Simulation summary

Within MS1, tetragonal GaAlAg6Mg8 in I4/mmm (remark: doubtful: it includes the strain energy of another functional's geometry) is found to have an energy of mixing from Mg4Ag3Ga and Mg4Ag3Al in the P4/mmm structure of 1.114 meV/atom.